Relaxed structures from a DFT study of PtO(CH2CHCH2) adsorbed on Pt(111)

They can include metastable forms and reference structures, such as a clean host or a free molecule. Learned potentials proposed many of the starting structures, and made any amorphous part.

A slab (C3H5OPt77), relaxed in rev-vdW-DF2 with the first 38 atoms held:
86
Lattice="12.1874 0 0 -6.0937 10.5546 0 0 0 25" pbc="T T F"
Pt 0 0 6
Pt 4.811 0.555 6
Pt 9.622 1.111 6
Pt 2.245 1.667 6
Pt 7.056 2.222 6
Pt -0.321 2.777 6
Pt 4.49 3.333 6
Pt 9.301 3.889 6
Pt 1.924 4.444 6
Pt 6.735 5 6
Pt -0.641 5.555 6
Pt 4.169 6.111 6
Pt -3.207 6.666 6
Pt 1.604 7.222 6
Pt 6.414 7.777 6
Pt -0.962 8.333 6
Pt 3.849 8.888 6
Pt -3.528 9.444 6
Pt 1.283 9.999 6
Pt 3.207 0.37 8.283
Pt 8.018 0.926 8.283
Pt 0.641 1.481 8.283
Pt 5.452 2.037 8.283
Pt 10.263 2.592 8.283
Pt 2.886 3.148 8.283
Pt 7.697 3.703 8.283
Pt 0.321 4.259 8.283
Pt 5.132 4.814 8.283
Pt -2.245 5.37 8.283
Pt 2.566 5.925 8.283
Pt 7.377 6.481 8.283
Pt 0 7.036 8.283
Pt 4.811 7.592 8.283
Pt -2.566 8.147 8.283
Pt 2.245 8.703 8.283
Pt -5.132 9.258 8.283
Pt -0.321 9.814 8.283
Pt 4.49 10.369 8.283
Pt 1.601 0.175 10.517
Pt 6.421 0.742 10.534
Pt 11.218 1.29 10.533
Pt 8.646 2.409 10.534
Pt 1.28 2.966 10.545
Pt -1.28 4.073 10.538
Pt 3.532 4.64 10.55
Pt 8.35 5.183 10.526
Pt 5.79 6.305 10.53
Pt -1.579 6.851 10.536
Pt -4.149 7.965 10.524
Pt -1.908 9.635 10.534
Pt 3.854 1.867 10.558
Pt 6.057 3.52 10.612
Pt 0.989 5.717 10.591
Pt 3.21 7.432 10.565
Pt 0.654 8.505 10.56
Pt 5.436 9.071 10.575
Pt 2.893 10.171 10.577
Pt 0.002 0.011 12.83
Pt 4.822 0.589 12.831
Pt 9.615 1.135 12.834
Pt 2.227 1.596 12.785
Pt 7.079 2.24 12.849
Pt -0.358 2.759 12.825
Pt 9.323 3.906 12.838
Pt 6.842 5.037 12.847
Pt -0.649 5.579 12.836
Pt 4.35 6.209 12.753
Pt -3.158 6.689 12.835
Pt 6.513 7.83 12.828
Pt -0.964 8.371 12.848
Pt -3.489 9.455 12.831
Pt 1.277 10.054 12.85
Pt 1.873 4.421 12.854
Pt 1.575 7.33 12.864
Pt 4.569 3.419 12.955
Pt 3.859 8.927 13.042
O 3.124 3.849 14.388
Pt 2.803 5.953 14.807
C 3.937 8.851 15.139
H 4.998 8.669 15.363
H 3.655 9.875 15.425
C 3.051 7.847 15.789
H 2.042 8.205 16.025
H 4.666 6.639 16.647
C 3.582 6.766 16.569
H 3.005 6.378 17.415

A slab (C3H5OPt77), relaxed in rev-vdW-DF2 with the first 38 atoms held:
86
Lattice="12.1874 0 0 -6.0937 10.5546 0 0 0 25" pbc="T T F"
Pt 0 0 6
Pt 4.811 0.555 6
Pt 9.622 1.111 6
Pt 2.245 1.667 6
Pt 7.056 2.222 6
Pt -0.321 2.777 6
Pt 4.49 3.333 6
Pt 9.301 3.889 6
Pt 1.924 4.444 6
Pt 6.735 5 6
Pt -0.641 5.555 6
Pt 4.169 6.111 6
Pt -3.207 6.666 6
Pt 1.604 7.222 6
Pt 6.414 7.777 6
Pt -0.962 8.333 6
Pt 3.849 8.888 6
Pt -3.528 9.444 6
Pt 1.283 9.999 6
Pt 3.207 0.37 8.283
Pt 8.018 0.926 8.283
Pt 0.641 1.481 8.283
Pt 5.452 2.037 8.283
Pt 10.263 2.592 8.283
Pt 2.886 3.148 8.283
Pt 7.697 3.703 8.283
Pt 0.321 4.259 8.283
Pt 5.132 4.814 8.283
Pt -2.245 5.37 8.283
Pt 2.566 5.925 8.283
Pt 7.377 6.481 8.283
Pt 0 7.036 8.283
Pt 4.811 7.592 8.283
Pt -2.566 8.147 8.283
Pt 2.245 8.703 8.283
Pt -5.132 9.258 8.283
Pt -0.321 9.814 8.283
Pt 4.49 10.369 8.283
Pt 6.417 0.741 10.53
Pt 3.856 1.857 10.527
Pt 1.288 2.974 10.536
Pt 6.108 3.528 10.534
Pt 3.545 4.637 10.532
Pt 0.972 5.74 10.53
Pt 5.789 6.315 10.528
Pt -1.606 6.852 10.534
Pt 3.218 7.414 10.526
Pt -4.175 7.972 10.527
Pt 0.635 8.513 10.532
Pt -1.939 9.637 10.534
Pt 2.878 10.184 10.526
Pt 1.577 0.199 10.578
Pt 11.233 1.292 10.587
Pt 8.681 2.423 10.588
Pt -1.29 4.065 10.585
Pt 8.364 5.165 10.605
Pt 5.457 9.109 10.581
Pt 4.816 0.57 12.832
Pt 9.576 0.958 12.788
Pt 2.322 1.688 12.832
Pt 7.029 2.225 12.81
Pt -0.145 2.808 12.808
Pt 4.513 3.359 12.838
Pt 1.985 4.487 12.838
Pt 6.678 5.053 12.835
Pt -0.603 5.612 12.804
Pt 4.174 6.139 12.832
Pt -3.215 6.771 12.825
Pt 1.615 7.236 12.832
Pt 6.418 7.809 12.839
Pt -0.959 8.358 12.832
Pt 3.85 8.849 12.843
Pt -3.523 9.487 12.833
Pt 1.247 9.985 12.83
Pt 9.222 4.026 12.997
Pt 0.018 0.023 13.09
Pt 10.374 2.438 14.766
O 9.37 4.078 14.979
C 0.126 0.062 15.2
H 1.06 0.593 15.428
H 6.301 9.541 15.418
C 11.139 0.663 15.851
H 10.272 0.006 15.976
C -0.987 1.858 16.629
H -0.022 2.351 16.782
H 10.457 2.023 17.413

A slab (C3H5OPt77), relaxed in rev-vdW-DF2 with the first 38 atoms held:
86
Lattice="12.1874 0 0 -6.0937 10.5546 0 0 0 25" pbc="T T F"
Pt 0 0 6
Pt 4.811 0.555 6
Pt 9.622 1.111 6
Pt 2.245 1.667 6
Pt 7.056 2.222 6
Pt -0.321 2.777 6
Pt 4.49 3.333 6
Pt 9.301 3.889 6
Pt 1.924 4.444 6
Pt 6.735 5 6
Pt -0.641 5.555 6
Pt 4.169 6.111 6
Pt -3.207 6.666 6
Pt 1.604 7.222 6
Pt 6.414 7.777 6
Pt -0.962 8.333 6
Pt 3.849 8.888 6
Pt -3.528 9.444 6
Pt 1.283 9.999 6
Pt 3.207 0.37 8.283
Pt 8.018 0.926 8.283
Pt 0.641 1.481 8.283
Pt 5.452 2.037 8.283
Pt 10.263 2.592 8.283
Pt 2.886 3.148 8.283
Pt 7.697 3.703 8.283
Pt 0.321 4.259 8.283
Pt 5.132 4.814 8.283
Pt -2.245 5.37 8.283
Pt 2.566 5.925 8.283
Pt 7.377 6.481 8.283
Pt 0 7.036 8.283
Pt 4.811 7.592 8.283
Pt -2.566 8.147 8.283
Pt 2.245 8.703 8.283
Pt -5.132 9.258 8.283
Pt -0.321 9.814 8.283
Pt 4.49 10.369 8.283
Pt 6.414 0.739 10.534
Pt 3.838 1.838 10.535
Pt 8.656 2.408 10.521
Pt 1.292 2.953 10.542
Pt 6.09 3.51 10.535
Pt -1.272 4.061 10.539
Pt 8.353 5.179 10.538
Pt 0.981 5.734 10.54
Pt 5.775 6.281 10.54
Pt -1.582 6.841 10.535
Pt -4.148 7.945 10.538
Pt 0.648 8.511 10.541
Pt -1.919 9.623 10.533
Pt 2.888 10.17 10.547
Pt 1.573 0.165 10.606
Pt 11.233 1.276 10.556
Pt 3.537 4.64 10.561
Pt 3.224 7.427 10.597
Pt 5.458 9.06 10.552
Pt 4.825 0.553 12.842
Pt 9.58 1.177 12.783
Pt 7.054 2.218 12.844
Pt -0.298 2.759 12.828
Pt 4.509 3.302 12.834
Pt 9.33 3.881 12.843
Pt 1.935 4.418 12.844
Pt 6.778 4.956 12.825
Pt -0.608 5.535 12.839
Pt 1.594 7.192 12.841
Pt 6.58 7.704 12.782
Pt -0.932 8.316 12.844
Pt 1.247 10.013 12.83
Pt 2.278 1.657 12.85
Pt 4.199 6.052 12.88
Pt -3.116 6.619 12.853
Pt 3.781 8.874 12.864
Pt -3.436 9.417 12.855
Pt -5.993 10.488 12.918
O 4.886 9.734 14.387
Pt 5.05 7.787 14.985
H 4.893 4.936 15.476
C 4.84 5.877 16.025
H 7.009 6.152 16.03
C 6.046 6.538 16.379
H 3.928 6.032 16.609
C 5.942 7.858 16.921
H 6.842 8.467 17.015
H 5.126 8.105 17.608

A slab (C3H5OPt77), relaxed in rev-vdW-DF2 with the first 38 atoms held:
86
Lattice="12.1874 0 0 -6.0937 10.5546 0 0 0 25" pbc="T T F"
Pt 0 0 6
Pt 4.811 0.555 6
Pt 9.622 1.111 6
Pt 2.245 1.667 6
Pt 7.056 2.222 6
Pt -0.321 2.777 6
Pt 4.49 3.333 6
Pt 9.301 3.889 6
Pt 1.924 4.444 6
Pt 6.735 5 6
Pt -0.641 5.555 6
Pt 4.169 6.111 6
Pt -3.207 6.666 6
Pt 1.604 7.222 6
Pt 6.414 7.777 6
Pt -0.962 8.333 6
Pt 3.849 8.888 6
Pt -3.528 9.444 6
Pt 1.283 9.999 6
Pt 3.207 0.37 8.283
Pt 8.018 0.926 8.283
Pt 0.641 1.481 8.283
Pt 5.452 2.037 8.283
Pt 10.263 2.592 8.283
Pt 2.886 3.148 8.283
Pt 7.697 3.703 8.283
Pt 0.321 4.259 8.283
Pt 5.132 4.814 8.283
Pt -2.245 5.37 8.283
Pt 2.566 5.925 8.283
Pt 7.377 6.481 8.283
Pt 0 7.036 8.283
Pt 4.811 7.592 8.283
Pt -2.566 8.147 8.283
Pt 2.245 8.703 8.283
Pt -5.132 9.258 8.283
Pt -0.321 9.814 8.283
Pt 4.49 10.369 8.283
Pt 1.603 0.186 10.527
Pt 11.25 1.32 10.516
Pt 3.86 1.857 10.53
Pt 1.312 2.983 10.524
Pt -1.261 4.084 10.533
Pt 3.553 4.642 10.527
Pt 8.33 5.186 10.532
Pt 5.767 6.304 10.521
Pt -1.618 6.838 10.53
Pt -4.202 7.969 10.536
Pt 0.623 8.492 10.541
Pt -1.938 9.618 10.528
Pt 6.421 0.746 10.559
Pt 8.654 2.405 10.563
Pt 6.127 3.485 10.621
Pt 0.991 5.774 10.571
Pt 3.199 7.443 10.591
Pt 5.396 9.086 10.605
Pt 2.883 10.185 10.612
Pt 9.844 1.232 12.746
Pt 1.106 9.835 12.744
Pt 0.061 0.016 12.841
Pt 4.759 0.551 12.807
Pt 2.269 1.684 12.832
Pt -0.222 2.852 12.835
Pt 4.455 3.361 12.841
Pt 9.328 3.954 12.8
Pt 1.952 4.463 12.83
Pt 6.723 5.083 12.837
Pt -0.629 5.583 12.834
Pt 4.196 6.126 12.807
Pt -3.232 6.677 12.832
Pt 6.379 7.815 12.845
Pt -1.071 8.296 12.834
Pt -3.567 9.452 12.835
Pt 6.998 2.338 13.015
Pt 1.636 7.173 13.028
Pt 3.748 8.965 13.15
Pt 8.379 0.466 14.664
O 7.299 1.984 14.976
C 2.112 7.43 15.056
C 3.265 8.365 15.195
H 2.343 6.412 15.401
H 4.232 7.874 15.384
H 1.184 7.814 15.502
C 3.055 9.607 15.974
H 3.977 10.026 16.4
H 2.247 9.532 16.721

A slab (C3H5OPt77), relaxed in rev-vdW-DF2 with the first 38 atoms held:
86
Lattice="12.1874 0 0 -6.0937 10.5546 0 0 0 25" pbc="T T F"
Pt 0 0 6
Pt 4.811 0.555 6
Pt 9.622 1.111 6
Pt 2.245 1.667 6
Pt 7.056 2.222 6
Pt -0.321 2.777 6
Pt 4.49 3.333 6
Pt 9.301 3.889 6
Pt 1.924 4.444 6
Pt 6.735 5 6
Pt -0.641 5.555 6
Pt 4.169 6.111 6
Pt -3.207 6.666 6
Pt 1.604 7.222 6
Pt 6.414 7.777 6
Pt -0.962 8.333 6
Pt 3.849 8.888 6
Pt -3.528 9.444 6
Pt 1.283 9.999 6
Pt 3.207 0.37 8.283
Pt 8.018 0.926 8.283
Pt 0.641 1.481 8.283
Pt 5.452 2.037 8.283
Pt 10.263 2.592 8.283
Pt 2.886 3.148 8.283
Pt 7.697 3.703 8.283
Pt 0.321 4.259 8.283
Pt 5.132 4.814 8.283
Pt -2.245 5.37 8.283
Pt 2.566 5.925 8.283
Pt 7.377 6.481 8.283
Pt 0 7.036 8.283
Pt 4.811 7.592 8.283
Pt -2.566 8.147 8.283
Pt 2.245 8.703 8.283
Pt -5.132 9.258 8.283
Pt -0.321 9.814 8.283
Pt 4.49 10.369 8.283
Pt 6.437 0.734 10.53
Pt 3.878 1.836 10.505
Pt 8.667 2.407 10.536
Pt 6.096 3.526 10.524
Pt -1.306 4.077 10.507
Pt 8.324 5.199 10.532
Pt 5.759 6.307 10.535
Pt -1.605 6.855 10.526
Pt 3.215 7.408 10.538
Pt -4.173 7.967 10.533
Pt 0.65 8.5 10.536
Pt -1.917 9.624 10.537
Pt 2.896 10.177 10.534
Pt 1.579 0.171 10.572
Pt 11.245 1.267 10.58
Pt 1.288 2.959 10.609
Pt 3.494 4.617 10.609
Pt 0.975 5.7 10.602
Pt 5.468 9.105 10.594
Pt 2.461 1.546 12.736
Pt -0.53 2.868 12.744
Pt 4.919 0.51 12.843
Pt 9.58 1.107 12.831
Pt 7.062 2.232 12.837
Pt 4.551 3.329 12.822
Pt 9.211 3.947 12.838
Pt 6.716 5.019 12.835
Pt -0.689 5.601 12.819
Pt 4.192 6.147 12.837
Pt -3.223 6.69 12.841
Pt 1.613 7.245 12.831
Pt 6.428 7.798 12.83
Pt -0.932 8.321 12.841
Pt 3.868 8.905 12.833
Pt -3.48 9.399 12.839
Pt 1.316 9.998 12.837
Pt 1.959 4.478 13.082
Pt 0.043 0.077 13.184
Pt 1.039 2.397 14.714
O 1.732 4.176 15.027
C 5.974 10.298 15.277
H 6.203 9.228 15.371
H 4.927 10.521 15.521
C 0.846 0.606 15.965
H 1.858 0.207 16.093
C 0.477 1.786 16.676
H -0.582 2.017 16.826
H 1.167 2.21 17.409
